Simulation summary

crystal & space group & theory & ΔEf [eV atom⁻¹] \\
\hline
CdHf2 & I4/mmm & PBE & -0.09 \\
K2MnGe2O6 & C2221 & PBE+U & -2.16 \\